According to r2SCAN+U, Bi4V2O11 in No. 14 has a density of 7.53 g/cm³ and an energy relative to competing phases of -4 meV per atom.
At the r2SCAN+rVV10 level, PbLa2Br2 in R-3m shows an E_form of -1.6 eV per atom.
According to r2SCAN, TiAu2 in No. 139 has an E_form of -0.5 eV per atom.
According to r2SCAN+U+rVV10, Ni2V4O9 in Cc (remark: the magnetic order is undecided) has a highest magnetic moment on any atom of 1.65 μ_B, a spontaneous magnetization of 0.16 T and a ferromagnetic stabilization energy relative to the lowest competing magnetic order of -23 meV per magnetic atom.
According to r2SCAN, Zr2NbH6 in No. 71 has a calculated band gap Eg of 0.0 eV.
At the r2SCAN level, Ba4B2ON4 in No. 64 shows a net spin moment of 0.0 μ_B/atom.
At the r2SCAN level, LiBH3 in No. 12 shows a V/N of 7 Å³/atom.
At the HSE06 level, YAlTeO6 in No. 163 shows a calculated min. direct gap of 5.81 eV.